First-principles data

Formula; Space group; System; Theory; Remark; Result
4H-SiC; P63mc; B on C's site next to B on Si's site, 4H polytype, charge -1, Cs symmetry, local vibrational mode: the only one, mainly a stretch of C-B, in a phonon gap; PBEsol at r²SCAN's lattice; its lab check passed, but had no case like this; wave number within the harmonic approximation 709 cm-1
aqueous cleavage of the Si-O bond of Si(OH)F2-OH by HO2⁻ (keeping its O-O bond); -; 3 additional explicit water molecules, 1 M etchant, associative mechanism; DLPNO-CCSD(T)/CBS//B3LYP-D4 plus ωB97M-V/SMD solvation; this method missed its lab check; "complexation free energy at 25 °C (reactant complex minus separated reactants) -31.8 kJ mol⁻¹; ΔG of TS1 for Si-O bond formation at 25 °C with respect to the separate reactants 10.9 kJ mol⁻¹; Gibbs energy of the addition intermediate at 25 °C measured from the isolated reactants -36.2 kJ mol⁻¹; ΔG(separated reactants → TS2) for Si–O bond cleavage with transfer of hydrogen at 25 °C 42.3 kJ mol⁻¹; G_rel of the product complex (25 °C, reference: infinitely separated reactants) -8.7 kJ mol⁻¹"
silicon dangling bond with three carbon back bonds near the interface between SiO₂ and the polar surfaces of 4H-SiC; -; 0.8 Å into the 4H-SiC from interface 1, the Si face, (0001), of 4H-SiC against SiO2, total charge 0, reaction: Si• + H2S → Si-SH + H; RPBE; "one path at one site in one model; the end is hardly a minimum; not checked against measurements"; FS energy referenced to the separated reactants, neutral dangling bond and gas-phase H₂S 3.22 eV
hydrogen interstitial (H_i) in a-In-Ga-Zn-O with In:Ga:Zn = 2:1:1; -; -; HSE06 + transition-state theory with r²SCAN prefactors; "a learned potential made the glass; the activation energy is too high, to judge by measurements"; sample-to-sample σ of the diffusion activation energy Ea(D), charge +1, temperature range 100–400 °C 0.19 eV
amorphous gallium-zinc oxide (5:1 Ga:Zn); -; "Zn atom (bonded to 4 O; 3.58 Å from the defect) at an O vacancy holding one H (charge +1; as H on metal; the missing O was bonded to 3 Ga; nearest metals Ga at 1.9 Å, Ga at 2.0 Å, Ga at 2.1 Å, Ga at 3.0 Å and Ga at 3.5 Å)"; DFT (r2SCAN); "not checked against measurements; a learned potential made the glass; without the cell's charged background, about 0.2 eV higher per unit of positive charge; with the core hole its sign may differ"; "Zn 1s XPS binding energy shift (initial-state approximation) referenced to the mean of all Zn sites in the defect-free film 0.36 eV; initial-state contribution to the Zn 1s binding energy shift, referenced to the same atom with no defect present -0.04 eV"
gaseous RhCl5; -; -; PW6B95-D3(BJ)//ωB97X-D3(BJ); the singlet is spin-contaminated, so the true gap may be twice this; energy of the singlet state with respect to the triplet state 5.1 kJ mol⁻¹
scission of the Si-N bond of SiF₃-NHSiH₃ (a Si3N4 model cluster) by OH⁻ in aqueous solution; -; 2 additional explicit water molecules, 1 M etchant, associative pathway, not the lowest path found; LC-ωPBE-D3(BJ)/SMD//B3LYP-D4; "this method missed its lab check; ωB97M-V's Si-N barriers are far below those from measured etch rates"; Δ‡G at 25 °C (greatest increase from the reactants or any preceding local minimum) 63.9 kJ mol⁻¹
splitting of adsorbed SiHCl₃ into adsorbed SiHCl₂ and one chlorine adatom on Si-terminated NbSi₂(101̄2) with silicon predeposited at an areal density of 13.7 atoms/nm²; -; 1.53 nm² surface supercell; optB88-vdW//rev-vdW-DF2; "the same calculation in rev-vdW-DF2 missed its lab check on clean surfaces' barriers; the layer has a lower arrangement that the search missed"; "transition-state energy relative to the adsorbed reactant 0.83 eV; transition-state level on the energy profile, with the gas-phase reactant as zero 0.23 eV"
cubic W; Im3̄m; step edge parallel to [01̄1] (vicinal tilt toward (100)) between (211) terraces, vicinal model: unreconstructed (12 5 5), single-height steps, terrace width = 15.5 Å; r²SCAN+rVV10 on rescaled PBEsol geometries; "this method missed its lab check; run without spin, though a magnetic state lies lower; depends on the convention for the terraces' area, here their perpendicular projection"; "E_step per period along the step 739 meV; E_step per unit length 164.9 meV/Å"
nonpolar orthorhombic Pbcn HfO₂ co-doped with 3.12% Y on the cation sublattice and 1.56% H on the anion sublattice; -; relaxed lattice parameters and positions (zero stress), one Hf₃₁YO₆₃H SQS, no configurational averaging; r²SCAN+rVV10; not checked against measurements; E − E_Pca2_1 75.2 meV per formula unit
pristine ruthenium (0001) substrate; -; N atom (bonded to C and Mo, and to 2 Ru of the surface) of intact adsorbed Mo(NtBu)2(NMe2)2, areal coverage of 0.63 per square nanometer; PBEsol ΔSCF on r²SCAN+rVV10 geometries; "its lab check passed, but had no case like this; partly dissociated, with a bond stretched by over 18%"; N 1s core-level binding energy relative to EF (calibrated against one experimental peak) 397.38 eV
the reaction Co(CO)3(NO)* → Co(CO)2(NO)* + CO* on Si-terminated CoSi2(111) precovered with 5.4 CH3 per nm²; -; 1.12 nm² cell; r²SCAN+rVV10//rev-vdW-DF2; "the same calculation in rev-vdW-DF2 missed its lab check on clean surfaces' barriers; the surface itself rearranges"; transition-state energy relative to the adsorbed reactant 0.84 eV